With rev-vdW-DF2, we obtain for the band of the bend of CH bonded to two C and Ru (mixed with the C-C stretch of CH2 bonded to two C; the 7th highest in wavenumber of 7 such; 3 modes per cell) at the reacting site after the step Ru(chd)(CO)3 → Ru(chd)(CO)2* + CO (chd = 1,3-cyclohexadiene) on β-Si3N4(0001) with 6.0 NH2/nm² and 6.0 NH/nm² (lateral cell size 1.5 nm²) (remark: such values missed their lab check in r2SCAN+rVV10; the product may have lower forms) a harmonic freq. (intensity-weighted avg.) of 830 1/cm. With rev-vdW-DF2, we obtain for the band of the Ge-Si stretch of SiH2 bonded to Cl and Ge (one mode per cell) at the reacting site after the step SiH2Cl2(g) → SiH2Cl* + Cl* (at two bonded surface atoms (bare Si and bare Ge)) on H-terminated Si(110) (apart from the reaction site) (lateral cell size 1.3 nm²) (remark: the product may have lower forms; less sure, as it couples to atoms that were held) a wave number (harmonic) of 314 1/cm. With DFT (PBEsol), we obtain for the band of the O-H stretch of hydrogen-bonded OH bonded to Si (one mode per cell) at the reacting site after the step O-H* + O-Si(nPr)Cl2* → (O)2Si(nPr)Cl* + HCl (earlier: Si(nPr)Cl3 binds at O-H and loses Cl as HCl) on a-SiO2 (4.1 OH/nm²) (lateral cell size 1.5 nm²) (remark: such values missed their lab check in r2SCAN+rVV10; one small patch, and a learned potential made the glass; the product may have lower forms) a wave number (harmonic) of 3434 1/cm. With DFT (r2SCAN), we obtain for Li on Ga's site next to Sn on Ga's site in wurtzite GaN in P63mc (charge -1, Cs symmetry, local vibrational mode: the 5th highest of 9, in a phonon gap) (remark: its lab check passed, but had no case like this) a wave number within the harmonic approximation of 505 1/cm and a harmonic wavenumber after ¹⁴N → ¹⁵N isotope substitution at an N site 2.04 Å from the defect Li atom of 496 1/cm.